Computed values

Compound, Symmetry, Case, Functional, Remark, Result
Cd3S2Se, Fdd2, -, HSE12, -, calculated band gap 2.16 eV
Sc2SbSe, C2/m, -, r²SCAN, -, volume 22.9 Å³ per atom
Ba8ZnGa2, C2/m, -, HSE06, -, density of states within about 0.4 eV of the Fermi level 0.760 states/eV per atom
Sc3SnO, Pm-3m, "H atom occupying an O lattice site, 1 in every 8 substituted", PBEsol, -, substitution energy 4.66 eV
Ba2UCoO6, Fm-3m, -, PBEsol+U, -, largest spin moment on one atom 2.421 μB
La2RhSi3, P6/mmm, "neutral Si-on-Rh antisite, 24-atom cell, from the pure elements", r²SCAN, -, formation energy 1.55 eV
LaAuCuGa2, Cmme, "Zn substituting for Au, 1 in 6", HSE06, doubtful: it includes the strain energy of another functional's geometry, substitution energy 0.22 eV
FeCu2Al4, R-3m, "(0001) facet, t_film = 19.7 Å", MS-B86bl, -, calculated band gap 0.00 eV
double perovskite La2FeCoO6, R-3, "Ge atom occupying a Co lattice site, 1 in every 4 substituted", r²SCAN+rVV10, -, net spin moment of the cell 19 μB; largest spin moment on one atom 3.833 μB
Ti4Ta2C5, C2/m, -, r²SCAN, -, volume 11.5 Å³ per atom
CdIn4Sb4S, Cm, "Te atom occupying a Sb lattice site (site 4 of 4), 1 in every 12 substituted", HSE06, doubtful: it includes the strain energy of another functional's geometry, substitution energy 0.12 eV
LaCuO3, P21/c, -, HSE06, -, formation energy -1.94 eV per atom